crystal  case  functional  remark  maximum Mo-O bond length within the adsorbate [Å]
MoO2Cl2 adsorbed on Si-terminated tetragonal MoSi2(112) precovered with 4.8 Cl per nm²  1.24 nm² cell  rev-vdW-DF2  the surface itself rearranges; the layer rearranges into a higher form than its reference, and a lower one may exist  2.35